{"compound": "H-decorated Sn_In defect in the near-interface region of a-Al2O3 on bixbyite In2O3(001)", "system": "depth into In2O3 (bixbyite) from interface 1: 6.6 Å", "method": "HSE06", "remark": "one site in one model; not checked against measurements", "binding energy (positive if bound) relative to a free H atom (Fermi level at the VBM of bixbyite In2O3) [eV]": 4.68, "binding energy (positive if bound) relative to a free H atom (Fermi level at mid-gap of bixbyite In2O3) [eV]": 3.38, "binding energy (positive if bound) relative to a free H atom (Fermi level at the CBM of bixbyite In2O3) [eV]": 2.08}
{"compound": "substitutional Ge on an Ga site with added H near the amorphous HfO2/amorphous InGa3Zn2O8 interface", "system": "3.3 Å from interface 1 on the amorphous InGa3Zn2O8 side", "method": "HISS", "remark": "one site in one model; includes a wider rearrangement of the stack; not checked against measurements", "binding energy (positive if bound) relative to a free H atom (Fermi level at the VBM of amorphous InGa3Zn2O8) [eV]": 6.24, "binding energy (positive if bound) relative to a free H atom (Fermi level at mid-gap of amorphous InGa3Zn2O8) [eV]": 4.33, "binding energy (positive if bound) relative to a free H atom (Fermi level at the CBM of amorphous InGa3Zn2O8) [eV]": 2.43}
{"compound": "a Si dangling bond (backed by two C and one N) with added H near the interface of nitrided SiO2 on 4H-SiC(11-20)", "system": "0.7 Å into the 4H-SiC from interface 1", "method": "r2SCAN", "remark": "one site in one model; a lower structure may be missing; the same calculation in HSE06 missed its lab check", "binding energy (positive if bound) relative to a free H atom (charge 0 before and after) [eV]": 3.97, "binding energy (positive if bound) relative to a free H atom (Fermi level at the VBM of 4H-SiC) [eV]": 3.06, "binding energy (positive if bound) relative to a free H atom (Fermi level at mid-gap of 4H-SiC) [eV]": 3.97, "binding energy (positive if bound) relative to a free H atom (Fermi level at the CBM of 4H-SiC) [eV]": 3.73}
{"compound": "Si(001)/SiO2 system", "system": "Si dangling bond (backed by three Si, a model of the Pb1 centre) with added H near the interface, d_int = 0.7 Å (in Si, from interface #2)", "method": "r2SCAN", "remark": "one site in one model; a lower structure may be missing; the same calculation in HSE06 missed its lab check", "binding energy (positive if bound) relative to a free H atom (charge 0 before and after) [eV]": 3.50, "binding energy (positive if bound) relative to a free H atom (Fermi level at the VBM of Si) [eV]": 3.50, "binding energy (positive if bound) relative to a free H atom (Fermi level at mid-gap of Si) [eV]": 3.50, "binding energy (positive if bound) relative to a free H atom (Fermi level at the CBM of Si) [eV]": 3.43}
{"compound": "defect complex of an oxygen vacancy and an added hydrogen atom near the a-Al2O3/a-InGaZnO4 heterointerface", "system": "5.1 Å from interface 2 on the amorphous Al2O3 side", "method": "HSE06", "remark": "one site in one model; includes a wider rearrangement of the stack; a lower structure may be missing; the passivant doesn't stay bonded at the defect; not checked against measurements", "binding energy (positive if bound) relative to a free H atom (charge +2 before and after) [eV]": -0.38}
{"compound": "defect complex of an oxygen vacancy and an added hydrogen atom near the a-SiO2/a-InGaZnO4 heterointerface", "system": "5.6 Å from interface 1 on the amorphous SiO2 side", "method": "HISS", "remark": "one site in one model; not checked against measurements", "binding energy (positive if bound) relative to a free H atom (charge +1 before and after) [eV]": 4.34, "binding energy (positive if bound) relative to a free H atom (Fermi level at the CBM of amorphous InGaZnO4) [eV]": 3.92}
{"compound": "defect complex of an oxygen vacancy and an added hydrogen atom near the a-HfO2/a-In3GaZn2O8 heterointerface", "system": "0.5 Å from interface 1 on the amorphous In3GaZn2O8 side", "method": "HISS", "remark": "one site in one model; a lower structure may be missing; the passivant doesn't stay bonded at the defect; not checked against measurements", "binding energy (positive if bound) relative to a free H atom (charge +2 before and after) [eV]": 2.37, "binding energy (positive if bound) relative to a free H atom (Fermi level at the VBM of amorphous In3GaZn2O8) [eV]": 5.24, "binding energy (positive if bound) relative to a free H atom (Fermi level at mid-gap of amorphous In3GaZn2O8) [eV]": 3.65}
{"compound": "Si₂N dangling-bond center near the Si(001)–Si3N4 interface after H addition", "system": "3.4 Å from interface 1 on the amorphous Si3N4 side", "method": "HSE06", "remark": "one site in one model; a lower structure may be missing; not checked against measurements", "binding energy (positive if bound) relative to a free H atom (charge 0 before and after) [eV]": 4.51, "binding energy (positive if bound) relative to a free H atom (Fermi level at the VBM of Si) [eV]": 4.22, "binding energy (positive if bound) relative to a free H atom (Fermi level at mid-gap of Si) [eV]": 3.66, "binding energy (positive if bound) relative to a free H atom (Fermi level at the CBM of Si) [eV]": 3.10}